Simulation summary

According to transition-state theory on optB88-vdW//r2SCAN+rVV10 (no better than guessing on published processes), the initial uptake of (2,4-dimethylpentadienyl)(ethylcyclopentadienyl)ruthenium with no inhibitor on bare Ru(0001) surface relative to amorphous SiO2 with 4.1 OH nm⁻² (precursor at 10 Pa) (remark: r2SCAN+rVV10 missed its lab check on sticking probabilities; first steps on ideal surfaces, not a film's selectivity; one patch of a glass that a learned potential made; the slab has a lower form; this approach missed its lab check on selectivity; uptake on Ru(0001) may be too high; uptake on SiO2 is rough) has a log10 of the Ru(0001)/SiO2 uptake rate ratio at 250 °C of 4.3 and a log10 of the Ru(0001)/SiO2 uptake rate ratio at 350 °C of 3.4.